Crystal, Symmetry, Theory, net magnetic moment μ [Bohr magnetons per atom]
FeRuP4, P21/c, r²SCAN, 0.0